[r²SCAN+rVV10] Ca3In2P4 (Pnnm, no. 58): mean atomic volume = 23.7 A^3/atom
[DD-RSH-CAM with spin-orbit coupling] K2AuScI6 (P4/mmm, no. 123): calculated electronic band gap = 2.01 eV
[DFT (r2SCAN)] KPt2Si2 (P4/nmm): total magnetic moment per atom = 0.00 μB per atom
[DFT (r2SCAN)] CaPt5 (P6/mmm, no. 191): frequency of the lowest-lying optical mode = 52 1/cm, highest Γ-point phonon frequency without LO–TO splitting = 230 1/cm, Ca Einstein frequency (other atoms held fixed) = 139 1/cm
[r²SCAN+rVV10] dolomite-type SrSn(BO3)2: calculated electronic band gap = 4.66 eV
[hybrid DFT (HSE06)] RbTeO2F (Cm, no. 8): calculated electronic band gap = 3.73 eV
[DFT (r2SCAN)] CsSnIBr2 (Pmc2_1, no. 26): total magnetic moment per atom = 0.00 μB per atom
[r²SCAN+rVV10] LiBiSb2 (Cmmm, no. 65): ΔE_f = -0.18 eV atom⁻¹
[DFT (PBE)] KCaPt2P2 (P-6m2, no. 187): mass density = 6.53 g/cm3, E_compound − E_competing phases = -10 meV atom⁻¹, E_coh per atom = 4.31 eV atom⁻¹, total density of states (TDOS) at E_F = 0.65 per eV per atom
[r²SCAN+rVV10] KScO2 (R-3m, no. 166): calculated electronic band gap = 4.16 eV
[DFT (r2SCAN)] Au9Cd2 (P-1): calculated electronic band gap = 0.00 eV
[DFT (r2SCAN)] ZrNi2Ir (P4/mmm, no. 123): total magnetic moment per atom = 0.11 μB per atom